First-principles data

SrIn₂P₂ [R-3m]
functional: PBEsol+D3(BJ)
lowest ω_opt(Γ) (< 0 if imaginary): 61.56 cm-1

B₂PAs [I-42d]
functional: DFT (r2SCAN)
ΔEf: -0.3 eV/atom

Cu₃Ir [I4/mmm]
functional: r2SCAN+rVV10
ΔEf: 0.1 eV/atom

RbNaIn₂Si₂ [P4mm], at the lattice parameters of KNaIn₂Si₂
functional: DFT (r2SCAN)
calculated Eg: 0.0 eV

L10 TaIr
functional: DFT (LDA)
lowest ω_opt(Γ) (< 0 if imaginary): 130.2 cm-1

InGa₃Te₃Se [P3m1], (0001) plane strained biaxially by +0.75%
functional: HSE06+D3
calculated smallest direct gap: 1.130 eV
total energy per atom referenced to zero strain: 0.887 meV/atom
mean in-plane stress σ∥ (positive = tensile): 1.246 GPa

MgIrSb [F-43m]
functional: hybrid DFT (HSE06)
N(E) within ~0.2 eV of EF: 0.474 states/eV per atom
mean magnitude of the group velocity on the Fermi surface: 8.686 10⁵ m/s

TlNO₃ [R3m], at the lattice parameters of KNO₃
functional: DFT-PBEsol
mean nearest-neighbor separation: 1.576 angstrom
average distance from the Tl site to its 9 nearest neighbors: 2.857 angstrom